formula & case & method & remark & association energy for (Ba$_\text{Hf}$–Si$_\text{Hf}$) (q = +1) formed from Ba$_\text{Hf}$ (q = +1) + Si$_\text{Hf}$ (q = 0) (positive means attraction) [eV] \\
\hline
monoclinic HfO$_{2}$ & Ba at the Hf position neighboring Si at the Hf position & HSE & the host may rearrange around Ba_Hf–Si_Hf(+1); a lower state of Ba_Hf–Si_Hf(+1) may be missing; the host may rearrange around Ba_Hf(+1); a lower state of Ba_Hf(+1) may be missing & 2.05 \\